DFT results

Q: What does GGA-PBEsol give for polar orthorhombic (Pca21) Hf0.5Zr0.5O2 with Sc on 6.25% of the cation sites and compensating vacancies on 1.56% of the O sites ((111) film, equibiaxial strain -3%, one SQS realization, cell contents Hf15Zr15Sc2O63) (remark: not checked against measurements)?
A: The calculated band gap (counting any defect levels) is 3.5 eV.